DFT results

| Formula | Space group | Case | Method | Remark | Result |
|---|---|---|---|---|---|
| strontium palladium oxide (Sr4PdO6) | R-3c | free holes | HSE06 with spin–orbit coupling | - | Seebeck coefficient at 300 K (doping 1e+18 per cm³) 581 μV/K; Seebeck coefficient at 300 K (doping 1e+19 per cm³) 385 μV/K; Seebeck coefficient at 300 K (doping 1e+20 per cm³) 205 μV/K; Seebeck coefficient at 300 K (doping 1e+21 per cm³) 93 μV/K |
| hafnium molybdate (HfMo2O8) | P-3m1 | free holes | r2SCAN with spin–orbit coupling | - | Seebeck coefficient at 300 K (doping 1e+18 per cm³) 778 μV/K; Seebeck coefficient at 300 K (doping 1e+19 per cm³) 580 μV/K; Seebeck coefficient at 300 K (doping 1e+20 per cm³) 382 μV/K; Seebeck coefficient at 300 K (doping 1e+21 per cm³) 190 μV/K |
| BaZn2(BO3)2 | P2_12_12_1 | conduction electrons | HSE06 with spin–orbit coupling | - | Seebeck coefficient at 300 K (doping 1e+18 per cm³) -397 μV/K; Seebeck coefficient at 300 K (doping 1e+19 per cm³) -207 μV/K; Seebeck coefficient at 300 K (doping 1e+20 per cm³) -64 μV/K |
| barium aluminum arsenide (BaAl2As2) | P2_1/c | free holes | HSE06 with spin–orbit coupling | - | Seebeck coefficient at 300 K (doping 1e+18 per cm³) 547 μV/K; Seebeck coefficient at 300 K (doping 1e+19 per cm³) 351 μV/K; Seebeck coefficient at 300 K (doping 1e+20 per cm³) 167 μV/K; Seebeck coefficient at 300 K (doping 1e+21 per cm³) 37 μV/K |
| Be2GeSiP4 | I-4 | free holes | HSE06 with spin–orbit coupling | - | Seebeck coefficient at 300 K (doping 1e+18 per cm³) 507 μV/K; Seebeck coefficient at 300 K (doping 1e+19 per cm³) 315 μV/K; Seebeck coefficient at 300 K (doping 1e+20 per cm³) 151 μV/K; Seebeck coefficient at 300 K (doping 1e+21 per cm³) 43 μV/K |
| TeSe3O | P1 | free holes | r2SCAN with spin–orbit coupling | The undoped crystal's own electrons and holes change the coefficient by 10 μV/K or more up to 10¹⁸ per cm³ at 900 K, and the second set's often at heavier doping and lower temperature too. Those values hang on the gap, and on giving electrons and holes the same relaxation time. r2SCAN usually makes a gap too narrow. HSE06 gives these bands a gap of 1.70 eV | Seebeck coefficient at 300 K (doping 1e+18 per cm³) 513 μV/K; Seebeck coefficient at 300 K (doping 1e+19 per cm³) 318 μV/K; Seebeck coefficient at 300 K (doping 1e+20 per cm³) 143 μV/K; Seebeck coefficient at 300 K (doping 1e+21 per cm³) 43 μV/K |
| yttrium scandium nitride (YScN2) | P4/mmm | free holes | r2SCAN with spin–orbit coupling | The undoped crystal's own electrons and holes change the coefficient by 10 μV/K or more up to 10¹⁹ per cm³ at 600 K and up to 10¹⁹ at 900 K, and the second set's often at heavier doping and lower temperature too. Those values, of which some even have their sign reversed, hang on the gap, and on giving electrons and holes the same relaxation time. r2SCAN usually makes a gap too narrow. HSE06 gives these bands a gap of 0.97 eV | Seebeck coefficient at 300 K (doping 1e+18 per cm³) 486 μV/K; Seebeck coefficient at 300 K (doping 1e+19 per cm³) 294 μV/K; Seebeck coefficient at 300 K (doping 1e+20 per cm³) 136 μV/K; Seebeck coefficient at 300 K (doping 1e+21 per cm³) 44 μV/K |
| In2AlP3 | I-4m2 | electrons | r2SCAN with spin–orbit coupling | - | Seebeck coefficient at 300 K (doping 1e+18 per cm³) -273 μV/K; Seebeck coefficient at 300 K (doping 1e+19 per cm³) -144 μV/K; Seebeck coefficient at 300 K (doping 1e+20 per cm³) -100 μV/K; Seebeck coefficient at 300 K (doping 1e+21 per cm³) -47 μV/K |
| erbium silver germanide (ErAgGe) | P-62m | conduction electrons | DFT-HSE06 | - | Seebeck coefficient at 300 K (doping 1e+18 per cm³) -19 μV/K; Seebeck coefficient at 300 K (doping 1e+19 per cm³) -19 μV/K; Seebeck coefficient at 300 K (doping 1e+20 per cm³) -19 μV/K; Seebeck coefficient at 300 K (doping 1e+21 per cm³) -14 μV/K |
| tetragonal SZO | I4/mcm | free holes | HSE06 with spin–orbit coupling | - | Seebeck coefficient at 300 K (doping 1e+18 per cm³) 732 μV/K; Seebeck coefficient at 300 K (doping 1e+19 per cm³) 534 μV/K; Seebeck coefficient at 300 K (doping 1e+20 per cm³) 337 μV/K; Seebeck coefficient at 300 K (doping 1e+21 per cm³) 151 μV/K |
| C6H16N2O10Te2V2 | P-1 | free holes | r2SCAN with spin–orbit coupling | - | Seebeck coefficient at 300 K (doping 1e+18 per cm³) 636 μV/K; Seebeck coefficient at 300 K (doping 1e+19 per cm³) 437 μV/K; Seebeck coefficient at 300 K (doping 1e+20 per cm³) 242 μV/K; Seebeck coefficient at 300 K (doping 1e+21 per cm³) 66 μV/K |
| Sn2SiF8 | C2/m | conduction electrons | r2SCAN with spin–orbit coupling | - | Seebeck coefficient at 300 K (doping 1e+18 per cm³) -673 μV/K; Seebeck coefficient at 300 K (doping 1e+19 per cm³) -475 μV/K; Seebeck coefficient at 300 K (doping 1e+20 per cm³) -279 μV/K; Seebeck coefficient at 300 K (doping 1e+21 per cm³) -96 μV/K |